Task: estimate the HSE06 result for B3P2Sb (Imm2) (+3.6% strain along [100], no Poisson relaxation).
Answer: theoretical direct gap Eg,dir 1.497 eV

Task: estimate the r2SCAN+rVV10 result for PtAl4Sn (P4/mmm) (keeping the PtAl4Ge lattice).
Answer: D(E) averaged from about 0.2 eV below to about 0.2 eV above EF 0.190 states/eV per atom

Task: estimate the MACE-MPA-0 (machine-learned potential) result for Ca3ZnO4 (Pm).
Answer: ΔHf -2.61 eV atom⁻¹

Task: estimate the r²SCAN result for ordered Ti0.75Zr0.25 (Cmmm).
Answer: D(E) averaged from about 0.2 eV below to about 0.2 eV above EF 1.621 states/eV per atom, mean Fermi velocity ⟨vF⟩ 3.292 10⁵ m/s, orientationally averaged unscreened plasma frequency 5.324 eV and product of resistivity and electron mean free path, averaged over directions 6.488 10⁻¹⁶ Ω m²

Q: What does r²SCAN give for Zr2N (P4_2/mnm)?
A: The C33 is 381.9 GPa, the C44 is 128.3 GPa and the isotropic Poisson ratio (VRH) is 0.309.

Q: What does rSCAN give for GaAl2P3 (P3m1)?
A: The theoretical direct gap Eg,dir is 2.538 eV.

Task: estimate the OFR2 result for Fr2LuAgI5Br (I4mm).
Answer: electron band mass 0.25 m_0

Task: estimate the HSE03 result for Rh2In3 (P-3m1) (under 8 GPa).
Answer: lowest optical phonon frequency at Γ (imaginary shown as negative) 114.8 cm⁻¹

Task: estimate the PET-OMat-S (machine-learned potential) result for LaAuS2 (P2_1/m) (+3.6% strain along [100], no Poisson relaxation).
Answer: energy relative to the unstrained structure 7.152 meV per atom and uniaxial stress (tension positive) 1.979 GPa

Q: What does r2SCAN+D3(BJ) give for silicon phosphide (SiP) (R3m) (uniaxially strained by +1% along [1-100])?
A: The energy relative to the unstrained structure is 1.124 meV per atom and the uniaxial stress (tension positive) is 1.789 GPa.

Task: estimate the rev-vdW-DF2 result for TaSnSe2 (P-6m2).
Answer: bulk modulus 63 GPa

Q: What does r²SCAN give for germanium diphosphide (GeP2) (Pa-3)?
A: The cell volume per atom is 17.7 A^3/atom.

Q: What does r2SCAN-L give for LiYTe2 (R-3m)?
A: The cell volume per atom is 28.6 A^3/atom.

Task: estimate the r²SCAN result for TiPd2 (I4/mmm) (uniaxially strained by -3% along [001]).
Answer: mean transverse strain ε_trans 1.130 %

Q: What does MS1 give for NaBe4As3 (R-3m)?
A: The cell volume per atom is 16.1 A^3/atom.

Q: What does PET-MAD-S 1.6 (machine-learned potential) give for GeSi2 (P2/m)?
A: The κl,avg (300 K) is 48.87 W/(m K) and the directionally averaged lattice thermal conductivity at 300 K without isotope scattering is 54.64 W/(m K).